formula; case; method; remark; result
gas-phase protolysis Rh(cod)Cp + CH3OH → Rh(CH3O)(cod) + CpH; cod: 1,5-cyclooctadiene; ωB97X-D3(BJ); -; "Rh-O distance (new bond in the first product) 1.97 Å; Rh-O Mayer bond order (new bond in the first product) 0.61; Hirshfeld charge on the Rh in the first product 0.34 e; H-C distance (new bond in the second product) 1.11 Å; H-C Mayer bond order (new bond in the second product) 0.92"
gaseous Rh(thd)(CO)2⁺; doublet, cation of: dicarbonyl(2,2,6,6-tetramethyl-3,5-heptanedionato)rhodium; ωB97X-D3(BJ); -; "Rh-O distance (center to ligand) 1.964 Å; Rh-C distance (center to ligand) 1.983 Å; C-Rh-C angle 95 degrees; smallest C-Rh-O angle 86 degrees; largest C-Rh-O angle 179 degrees; O-Rh-O angle 92 degrees"
product complex of the gas-phase protolysis Rh(acac)3 + HCl → Rh(acac)2Cl + Hacac; "singlet; Hacac: acetylacetone (enol), acac: acetylacetonate"; ωB97X-D3(BJ); -; "Rh-O distance (bond that the reaction breaks) 2.06 Å; Rh-O Mayer bond order (bond that the reaction breaks) 0.29; H-Cl distance (bond that the reaction breaks) 4.17 Å; H-Cl Mayer bond order (bond that the reaction breaks) 0.00; Rh-Cl distance (bond that the reaction forms) 2.31 Å; Rh-Cl Mayer bond order (bond that the reaction forms) 0.89"
gaseous Rh(dmae)2; name: bis(2-dimethylaminoethoxo)rhodium; ωB97X-D3(BJ); -; "Rh-O distance (center to ligand) 1.951 Å; Rh-N distance (center to ligand) 2.092 Å; N-Rh-N angle 179 degrees; smallest N-Rh-O angle 85 degrees; largest N-Rh-O angle 95 degrees; O-Rh-O angle 177 degrees"
gaseous Rh(hfac)(cod)⁺; doublet, cation of: (1,5-cyclooctadiene)(hexafluoroacetylacetonato)rhodium; ωB97X-D3(BJ); -; "Rh-O distance (center to ligand) 2.007 Å; shortest Rh-C distance (center to ligand) 2.197 Å; longest Rh-C distance (center to ligand) 2.213 Å; O-Rh-O angle 91 degrees; O-Rh-cod angle 134 degrees"
intermediate of the gas-phase ligand exchange Rh(acac)3 + BH3 → RhH(acac)2 + BH2OC(CH3)(CHC(CH3)(O)); "singlet, with both the old and the new bonds; acac: acetylacetonate"; ωB97X-D3(BJ); -; "Rh-O distance (bond that the reaction breaks) 2.02 Å; Rh-O Mayer bond order (bond that the reaction breaks) 0.46; B-H distance (bond that the reaction breaks) 1.33 Å; B-H Mayer bond order (bond that the reaction breaks) 0.50; Rh-H distance (bond that the reaction forms) 1.62 Å; Rh-H Mayer bond order (bond that the reaction forms) 0.49"
gaseous RhOBr⁺; quartet, cation of: bromooxorhodium; ωB97X-D3(BJ); a ground state's spin is unsure; "Rh-O distance 1.658 Å; Rh-Br distance 2.287 Å; Br-Rh-O angle 103 degrees"
product complex of the gas-phase protolysis Rh(C2H4)2(acac) + HCl → Rh(C2H4)2Cl + Hacac; "singlet; Hacac: acetylacetone (enol), acac: acetylacetonate"; ωB97X-D3(BJ); -; "Rh-O distance (bond that the reaction breaks) 2.14 Å; Rh-O Mayer bond order (bond that the reaction breaks) 0.18; H-Cl distance (bond that the reaction breaks) 4.12 Å; H-Cl Mayer bond order (bond that the reaction breaks) 0.00; Rh-Cl distance (bond that the reaction forms) 2.33 Å; Rh-Cl Mayer bond order (bond that the reaction forms) 0.74"
the gas-phase protolysis Rh(C2H4)2Cp + HCOOH → Rh(C2H4)2(HCOO) + CpH; -; ωB97X-D3(BJ); -; "Rh-O distance (new bond in the first product) 2.14 Å; Rh-O Mayer bond order (new bond in the first product) 0.79; Hirshfeld charge on the Rh in the first product 0.39 e; H-C distance (new bond in the second product) 1.11 Å; H-C Mayer bond order (new bond in the second product) 0.92"
gaseous Rh(acac)(chd)⁺; doublet, cation of: (acetylacetonato)(1,3-cyclohexadiene)rhodium; ωB97X-D3(BJ); -; "Rh-O distance (center to ligand) 1.990 Å; shortest Rh-C distance (center to ligand) 2.161 Å; longest Rh-C distance (center to ligand) 2.214 Å; O-Rh-O angle 92 degrees; O-Rh-chd angle 134 degrees"
transition state of the gas-phase ligand exchange Rh(C2H4)2(acac) + AlH3 → RhH(C2H4)2 + AlH2(acac); "singlet path, step 2 of 2; acac: acetylacetonate"; ωB97X-D3(BJ); -; "Rh-O distance (bond that the reaction breaks) 2.42 Å; Rh-O Mayer bond order (bond that the reaction breaks) 0.20; Al-H distance (bond that the reaction breaks) 1.77 Å; Al-H Mayer bond order (bond that the reaction breaks) 0.48; Rh-H distance (bond that the reaction forms) 1.67 Å; Rh-H Mayer bond order (bond that the reaction forms) 0.47"
gaseous Rh(O)H⁻; doublet, anion of: hydridooxorhodium; ωB97X-D3(BJ); a ground state's spin is unsure; "Rh-O distance 1.711 Å; Rh-H distance 1.598 Å; H-Rh-O angle 116 degrees"
gaseous Rh(OH)2⁺; singlet, cation of: dihydroxorhodium; ωB97X-D3(BJ); a ground state's spin is unsure; "Rh-O distance (center to ligand) 1.770 Å; O-Rh-O angle 141 degrees"
transition state of the gas-phase silylation Rh(acac)(cod) + Si2H6 → Rh(SiH3)(cod) + SiH3OC(CH3)(CHC(CH3)(O)); "singlet path, step 2 of 2; acac: acetylacetonate, cod: 1,5-cyclooctadiene"; ωB97X-D3(BJ); -; "Rh-O distance (bond that the reaction breaks) 2.25 Å; Rh-O Mayer bond order (bond that the reaction breaks) 0.36; Si-Si distance (bond that the reaction breaks) 3.07 Å; Si-Si Mayer bond order (bond that the reaction breaks) 0.10; Rh-Si distance (bond that the reaction forms) 2.29 Å; Rh-Si Mayer bond order (bond that the reaction forms) 0.92"
gaseous RhO⁻; triplet, anion of: rhodium monoxide; ωB97X-D3(BJ); -; Rh-O distance 1.702 Å
an intermediate of the gas-phase ligand exchange Rh(C2H4)2(acac) + AlH3 → RhH(C2H4)2 + AlH2(acac); "singlet, with both the old and the new bonds; acac: acetylacetonate"; ωB97X-D3(BJ); -; "Rh-O distance (bond that the reaction breaks) 2.35 Å; Rh-O Mayer bond order (bond that the reaction breaks) 0.15; Al-H distance (bond that the reaction breaks) 1.77 Å; Al-H Mayer bond order (bond that the reaction breaks) 0.47; Rh-H distance (bond that the reaction forms) 1.66 Å; Rh-H Mayer bond order (bond that the reaction forms) 0.47"
reactant complex of the gas-phase ligand exchange Rh(acac)(cod) + Al(CH3)3 → Rh(CH3)(cod) + Al(acac)(CH3)2; "singlet; acac: acetylacetonate, cod: 1,5-cyclooctadiene"; ωB97X-D3(BJ); -; "Rh-O distance (bond that the reaction breaks) 2.10 Å; Rh-O Mayer bond order (bond that the reaction breaks) 0.53; Al-C distance (bond that the reaction breaks) 1.98 Å; Al-C Mayer bond order (bond that the reaction breaks) 1.03; Rh-C distance (bond that the reaction forms) 3.11 Å; Rh-C Mayer bond order (bond that the reaction forms) 0.06"
gaseous RhO2⁻; singlet, anion of: rhodium dioxide; ωB97X-D3(BJ); -; "Rh-O distance (center to ligand) 1.695 Å; O-Rh-O angle 157 degrees"
gaseous RhOF2⁺; singlet, cation of: difluorooxorhodium; ωB97X-D3(BJ); a ground state's spin is unsure; "Rh-O distance 1.560 Å; Rh-F distance (center to ligand) 1.780 Å; F-Rh-F angle 97 degrees; F-Rh-O angle 132 degrees"
gaseous Rh(OAc)⁻; quartet, anion of: (acetato)rhodium; ωB97X-D3(BJ); a ground state's spin is unsure; "Rh-O distance (center to ligand) 2.458 Å; O-Rh-O angle 54 degrees"